First-principles data

formula, symmetry, case, method, density of states N(E) averaged over approximately E_F ± 0.2 eV [states/eV per atom]
Mg3Zn2Sn(110) slab, P4/mmm, 9.4 Å thick, hybrid DFT (HSE06), 0.303
MgPtAs(110) slab, F-43m, 12.8 Å thick, DFT-LDA, 0.429